Formula & Space group & Case & Method & Density of states within about 0.4 eV of the Fermi level [states/eV per atom] \\
\hline
TaYN2 & P6_3/mmc & La-on-Y substitution, substitution level 1/8 & r²SCAN & 0.048 \\